{"compound": "orthorhombic TlLi2", "space_group": "Cmcm", "system": "In atom occupying a Tl lattice site, on 1 of 12 sublattice sites", "method": "r²SCAN+rVV10", "substitution energy [eV]": -0.21}
{"compound": "orthorhombic InAg2", "space_group": "Pnma", "system": "neutral In-on-Ag antisite (site 1 of 2), supercell of 24 atoms", "method": "DFT (PBEsol)", "density of electronic states g(E) within roughly 0.4 eV on either side of the Fermi level [states/eV per atom]": 0.301}
{"compound": "tetragonal SnPtRuSc", "space_group": "I-4m2", "system": "neutral Ru-on-Sc antisite, supercell of 32 atoms", "method": "DFT (PBEsol)", "density of electronic states g(E) within roughly 0.4 eV on either side of the Fermi level [states/eV per atom]": 0.415}
{"compound": "monoclinic Ta2Hf2Se7Te", "space_group": "Pm", "system": "neutral Ta vacancy (site 2 of 2), 24-atom supercell, referenced to the pure elements", "method": "PET-OMAD-S (machine-learned potential)", "remark": "doubtful: it includes the strain energy of another functional's geometry", "defect formation energy [eV]": 3.06}
{"compound": "tetragonal In3Au2Sb", "space_group": "P-4m2", "system": "Ga atom occupying an Au lattice site, on 1 of 8 sublattice sites", "method": "hybrid DFT (HSE06)", "density of electronic states g(E) within roughly 0.4 eV on either side of the Fermi level [states/eV per atom]": 0.325}
{"compound": "D019 Fe3Ge", "space_group": "P6_3/mmc", "system": "Ni atom occupying a Fe lattice site, 16.7% Ni-doped", "method": "hybrid DFT (HSE06)", "density of electronic states g(E) within roughly 0.4 eV on either side of the Fermi level [states/eV per atom]": 0.303, "spin polarization P close to the Fermi level [%]": -16.44, "M_tot per cell [Bohr magnetons]": 15, "largest local magnetic moment (spin contribution) [Bohr magnetons]": 3.107}
{"compound": "K4H3F", "space_group": "I4/mmm", "method": "rMS-RPBEl", "remark": "doubtful: it includes the strain energy of another functional's geometry", "heat of formation [eV per atom]": -0.77}
{"compound": "rhombohedral silicon monotelluride", "space_group": "R-3m", "system": "Al atom occupying a Si lattice site, on 1 of 14 sublattice sites", "method": "r²SCAN+rVV10", "density of electronic states g(E) within roughly 0.4 eV on either side of the Fermi level [states/eV per atom]": 0.104}
{"compound": "tetragonal Fe5Ti4Zr", "space_group": "P4/mmm", "system": "neutral Zr vacancy, supercell of 40 atoms", "method": "DFT (r2SCAN)", "maximum host-atom displacement Δr_max [Å]": 0.140}
{"compound": "hexagonal Sr7H12Br2", "space_group": "P-6", "system": "neutral Br vacancy (15-fold site), supercell of 63 atoms", "method": "DFT (r2SCAN)", "M_tot per cell [Bohr magnetons]": 1, "largest local magnetic moment (spin contribution) [Bohr magnetons]": 0.014}
{"compound": "NiZrGeAs", "space_group": "P4/nmm", "system": "Al substituting for Ni, 1 in 8", "method": "DFT (r2SCAN)", "density of electronic states g(E) within roughly 0.4 eV on either side of the Fermi level [states/eV per atom]": 0.454}
{"compound": "Pt4Ti", "system": "(001) thin film, slab thickness of about 14 Å, indexed in the ordered cell, Pt atoms nearest the surface replaced with Au", "method": "HISS+SOC", "theoretical energy band gap [eV]": 0.00}
{"compound": "rhombohedral RuKO3", "space_group": "R-3", "system": "neutral K vacancy, supercell of 70 atoms", "method": "DFT (r2SCAN)", "remark": "doubtful: the cells may differ in a second way, such as a distortion that only some of them made, so their differences needn't come from the stated change", "density of electronic states g(E) within roughly 0.4 eV on either side of the Fermi level [states/eV per atom]": 0.355}
{"compound": "monoclinic Ba2GeBi2", "space_group": "C2/m", "system": "Sr atom occupying a Ba lattice site (10-fold site), on 1 of 12 sublattice sites", "method": "vdW-DF3-opt1", "theoretical energy separation between the highest filled and lowest empty states [eV]": 0.000}
{"compound": "BaCu2Al", "system": "(11-20) film, about 13 Å thick (on the ordered crystal's own axes), with Ca for the outermost Ba", "method": "DFT (r2SCAN)", "remark": "doubtful", "density of electronic states g(E) within roughly 0.2 eV on either side of the Fermi level [states/eV per atom]": 0.674}
{"compound": "tetragonal GaInZrSc", "space_group": "P4mm", "method": "DFT (PBEsol)", "remark": "without LO-TO splitting", "highest-frequency Γ mode without LO–TO splitting [cm-1]": 229}
{"compound": "triclinic Zn2Cd4SeTe5", "space_group": "P1", "system": "Ga atom occupying a Cd lattice site (site 3 of 4), on 1 of 8 sublattice sites", "method": "DD-r²SCANH", "theoretical energy separation between the highest filled and lowest empty states [eV]": 0.000}
{"compound": "BaB2PbO6", "space_group": "R-3", "system": "H substituting for O, 1 in 24", "method": "HISS", "remark": "doubtful", "theoretical widest band gap in the vicinity of the Fermi level [eV]": 1.706}
{"compound": "6H-ZnS", "space_group": "P63mc", "system": "Rh substituting for Zn (site 2 of 3), 1 in 18", "method": "DFT (PBEsol)", "substitution energy [eV]": 2.83}
{"compound": "orthorhombic Ti4BN2", "space_group": "Cmcm", "system": "C atom occupying a B lattice site, on 1 of 6 sublattice sites", "method": "hybrid DFT (HSE06)", "density of electronic states g(E) within roughly 0.4 eV on either side of the Fermi level [states/eV per atom]": 0.291}
{"compound": "orthorhombic SnMgSr", "space_group": "Pnma", "system": "(010) face, d_slab = 7.3 Å", "method": "DFT (r2SCAN)", "mean distance to the closest neighbouring atom [Å]": 3.060, "film thickness (nucleus to nucleus) [Å]": 5.211, "shortest interatomic distance [Å]": 2.880}
{"compound": "Sc2FeAu", "space_group": "P4/mmm", "system": "neutral Au-on-Fe antisite, 32-atom cell, from the pure elements", "method": "DFT (r2SCAN)", "defect formation energy [eV]": -1.41}
{"compound": "tetragonal ZnNiCu2Te4", "space_group": "I-42m", "system": "Cr atom occupying a Cu lattice site, on 1 of 8 sublattice sites", "method": "DFT (r2SCAN)", "remark": "doubtful: the cells may be in different spin or electronic states, so their differences needn't come from the stated change", "a [Å]": 5.900, "unit cell dimension c [Å]": 11.85, "atomic volume change ΔΩ/Ω0 [%]": 2.080}
{"compound": "rhombohedral Y8CP3Se3", "space_group": "R-3m", "system": "neutral C self-interstitial, supercell of 30 atoms", "method": "DFT (r2SCAN)", "density of electronic states g(E) within roughly 0.4 eV on either side of the Fermi level [states/eV per atom]": 0.396}
{"compound": "rhombohedral Sn6AuCo", "space_group": "R-3", "system": "Al atom occupying a Co lattice site, on 1 of 4 sublattice sites", "method": "DFT (r2SCAN)", "a [Å]": 6.486, "unit cell dimension c [Å]": 16.11, "average distance from the impurity site to the 6 nearest atoms [Å]": 2.783, "atomic volume change ΔΩ/Ω0 [%]": 2.138}
{"compound": "cubic InPtZr", "space_group": "F-43m", "system": "(110) face, d_slab = 6.7 Å", "method": "SG4", "E_vac − EF [eV]": 3.80}
{"compound": "trigonal Li6NCl3", "space_group": "P-3m1", "system": "(11-20) face, d_slab = 7.2 Å", "method": "hybrid DFT (HSE06)", "electron affinity χ [eV]": 1.50}
{"compound": "tetragonal tristrontium aluminate", "space_group": "I4/mmm", "system": "(101) face, d_slab = 3.7 Å", "method": "DFT (r2SCAN)", "γ_surf [J m-2]": 1.03}
{"compound": "KIrSe2", "space_group": "R-3m", "system": "(11-20) surface, 7.7 Å film", "method": "N12-SX", "theoretical minimum direct band gap [eV]": 1.297}
{"compound": "NbIr", "space_group": "P4/mmm", "method": "DFT (PBEsol)", "density of electronic states g(E) within roughly 0.4 eV on either side of the Fermi level [states/eV per atom]": 0.816}
{"compound": "monoclinic Al3Ga5Sb8", "space_group": "Cm", "system": "Te atom occupying a Sb lattice site (site 2 of 8), on 1 of 24 sublattice sites", "method": "PBEsol+D3(BJ)", "remark": "doubtful: it includes the strain energy of another functional's geometry", "substitution energy [eV]": 0.30}
{"compound": "monoclinic Zn2Hg2CdTe5", "space_group": "C2", "system": "(100) face, d_slab = 10.0 Å", "method": "hybrid DFT (HSE06)", "γ_surf [J m-2]": 0.40}